DFT results

Crystal & Symmetry & System & Method & Surface energy [J/m²] \\
\hline
tetragonal LaSbTe & P4/nmm, No. 129 & (100)-oriented surface, 6.5 Å thick film & PET-OMAD-S (machine-learned potential) & 0.76 \\